BaReF6 (space group R-3m) by r2SCAN → enthalpy of formation -3.12 eV atom⁻¹
CuS (space group P-3m1) by r2SCAN → calculated band-gap energy 0.00 eV
Mg2RuCl6 (space group C2/m), neutral Ru vacancy by r2SCAN (remark: unsure) → vacancy-induced Δμ_tot 0.00 μ_B
monoclinic Bi3Y7O10Cl10 (space group Pm) by r2SCAN → net spin moment 0.00 μB/atom